HSE06 ΔSCF on r2SCAN+rVV10 geometries predicts that a Mo atom (bonded to 5 Cl, and to O of the surface) of intact adsorbed MoCl5 on amorphous SiO2 bearing 4.1 OH groups per square nanometer (surface coverage 0.69 nm⁻²) (remark: not checked against measurements; one small patch, and a learned potential made the glass; the surface is metastable, as it has a lower form; about the mean of a spin-split line; less sure for a transition metal in a compound) has a core-level Mo 3d5/2 binding-energy shift (relative to Mo bonded to 6 C in gaseous hexacarbonylmolybdenum) of 4.41 eV.
r2SCAN ΔSCF on r2SCAN+rVV10 geometries gives a Mo atom (bonded to 4 N, and to 2 Mo of the surface) of intact adsorbed Mo(NtBu)2(NMe2)2 on adsorbate-free Mo (110) facet (surface coverage 0.65 nm⁻²) (remark: not checked against measurements; at best metastable, as a reacted form is lower; less sure for a transition metal in a compound) a core-level Mo 3d5/2 binding-energy shift (relative to Mo bonded to 4 N in gaseous Mo(NtBu)2(NMe2)2, after adding the adsorbate-free surface's work function) of -2.27 eV, an initial-state part of the Mo 3d5/2 shift (relative to Mo bonded to 4 N in gaseous Mo(NtBu)2(NMe2)2, after adding the adsorbate-free surface's work function) of 0.65 eV and a final-state (screening) part of the Mo 3d5/2 shift (relative to Mo bonded to 4 N in gaseous Mo(NtBu)2(NMe2)2, after adding the adsorbate-free surface's work function) of -2.92 eV.
PBEsol ΔSCF on r2SCAN+rVV10 geometries gives a Mo atom (bonded to 6 C, and to Pd of the surface) of intact adsorbed Mo(CO)6 on adsorbate-free Pd (111) facet (surface coverage 0.95 nm⁻²) (remark: not checked against measurements; at best metastable, as a reacted form is lower; less sure for a transition metal in a compound) a core-level Mo 3d5/2 binding-energy shift (relative to Mo bonded to 6 C in gaseous hexacarbonylmolybdenum, after adding the adsorbate-free surface's work function) of -1.61 eV.
RPBE ΔSCF on r2SCAN+rVV10 geometries gives a Mo atom (bonded to 2 O and 2 Cl, and to 2 Pt of the surface) of intact adsorbed MoO2Cl2 on adsorbate-free Pt (111) facet (surface coverage 0.94 nm⁻²) (remark: not checked against measurements; partly dissociated, with a bond stretched by over 18%; less sure for a transition metal in a compound) a core-level Mo 3d5/2 binding-energy shift (relative to Mo bonded to 2 O and 2 Cl in gaseous MoO2Cl2, after adding the adsorbate-free surface's work function) of -3.99 eV.
r2SCAN ΔSCF on r2SCAN+rVV10 geometries gives a Mo atom (in ClMoO2; bonded to 2 O and Cl, and to O and W of the surface) of the adsorbed product of the step MoO2Cl2 → MoO2Cl* + Cl* on W(110)-(2×1) with 0.5 ML of O in threefold hollow sites (surface coverage 0.88 nm⁻²) (remark: not checked against measurements; the product may have lower forms; less sure for a transition metal in a compound) a core-level Mo 3d5/2 binding-energy shift (relative to Mo bonded to 2 O and 2 Cl in gaseous MoO2Cl2, after adding the adsorbate-free surface's work function) of -5.05 eV, an initial-state part of the Mo 3d5/2 shift (relative to Mo bonded to 2 O and 2 Cl in gaseous MoO2Cl2, after adding the adsorbate-free surface's work function) of -1.00 eV and a final-state (screening) part of the Mo 3d5/2 shift (relative to Mo bonded to 2 O and 2 Cl in gaseous MoO2Cl2, after adding the adsorbate-free surface's work function) of -4.05 eV.
PBEsol ΔSCF on r2SCAN+rVV10 geometries predicts that a Mo atom (bonded to 5 Cl, and to 2 Si and 2 Ti of the surface) of intact adsorbed MoCl5 on bare C54-TiSi2(001) (coverage 0.64 per nm²) (remark: not checked against measurements; the thin slab distorts; the surface is metastable, as it has a lower form; at best metastable, as a reacted form is lower; about the mean of a spin-split line; less sure for a transition metal in a compound) has a core-level Mo 3d5/2 binding-energy shift (relative to Mo bonded to 6 C in gaseous hexacarbonylmolybdenum, after adding the adsorbate-free surface's work function) of -2.87 eV.
r2SCAN ΔSCF on r2SCAN+rVV10 geometries gives a Mo atom (bonded to O and 4 Cl, and to N of the surface) of intact adsorbed MoOCl4 on TiN(100) (clean surface) (surface coverage 0.86 nm⁻²) (remark: not checked against measurements; partly dissociated, with a bond stretched by over 18%; may be in another magnetic state; less sure for a transition metal in a compound) a core-level Mo 3d5/2 binding-energy shift (relative to Mo bonded to O and 4 Cl in gaseous MoOCl4, after adding the adsorbate-free surface's work function) of -8.82 eV, an initial-state part of the Mo 3d5/2 shift (relative to Mo bonded to O and 4 Cl in gaseous MoOCl4, after adding the adsorbate-free surface's work function) of -5.01 eV and a final-state (screening) part of the Mo 3d5/2 shift (relative to Mo bonded to O and 4 Cl in gaseous MoOCl4, after adding the adsorbate-free surface's work function) of -3.81 eV.